DFT results

PuGa2 [P6/mmm] / r2SCAN / saturation magnetization: 1.11 T / spin polarization at EF: 33 %
K3Co2O4 [C2/c] / r²SCAN+U / saturation magnetization: 0.24 T
UCo2 [Fd-3m] / r2SCAN / saturation magnetization: 0.23 T / spin polarization at EF: 20 %
Co2RuTa4Se12 [C2/m] / r²SCAN+rVV10 / saturation magnetization: 0.039 T / spin polarization at EF: -40 %
Cs2ScPu3O12 [R-3m] / r2SCAN / saturation magnetization: 0.11 T
KScCrCl6 [C2/c] / r²SCAN+U+rVV10 / saturation magnetization: 0.19 T
Ba4CuSb3O12 [Im-3m] / r2SCAN / saturation magnetization: 0.003 T / spin polarization at EF: -86 %
La4Fe [Fdd2] / r2SCAN / saturation magnetization: 0.016 T / spin polarization at EF: 26 %
Ba2AuGa [R3m] / r²SCAN+rVV10 / saturation magnetization: 0.033 T / spin polarization at EF: 22 %
ZrNi8Au3 [R3m] / r2SCAN / saturation magnetization: 0.23 T / spin polarization at EF: -52 %
K3Np3SnS8 [R-3m] / r²SCAN+rVV10 / saturation magnetization: 0.31 T / spin polarization at EF: 69 %
La5Ni2Sb [I4/mcm] / r2SCAN / saturation magnetization: 0.035 T / spin polarization at EF: 7 %
ordered Sc4.5Al1.5N [P-3m1] / r2SCAN / saturation magnetization: 0.082 T / spin polarization at EF: 37 %
Li8PuS6 [R-3] / r2SCAN / saturation magnetization: 0.18 T
Ba2Rh3O9 [I23] / r2SCAN / saturation magnetization: 0.28 T / spin polarization at EF: -100 %
AgCuMnF6 [P42nm] / r²SCAN+U / saturation magnetization: 0.30 T / spin polarization at EF: 100 %
La2CrNi3As4 [P-4m2] / r2SCAN / saturation magnetization: 0.24 T / spin polarization at EF: 26 %
Rb2GaPu3O12 [C2/m] / r2SCAN / saturation magnetization: 0.11 T
MnFe3 [P63/mmc] / r2SCAN / saturation magnetization: 0.73 T / spin polarization at EF: -84 %
Ti6Ni5Rh [C2/m] / r2SCAN / saturation magnetization: 0.15 T / spin polarization at EF: 31 %
Sc9InAl2 [P4/mmm] / r2SCAN / saturation magnetization: 0.23 T / spin polarization at EF: 60 %
Cs2NaMnF6 [C2/m] / r²SCAN+U / saturation magnetization: 0.27 T
ZrCo6Zn6 [Immm] / r2SCAN / saturation magnetization: 0.65 T / spin polarization at EF: 25 %
Fe2Pd9Sn [P4/mmm] / r2SCAN / saturation magnetization: 0.58 T / spin polarization at EF: -25 %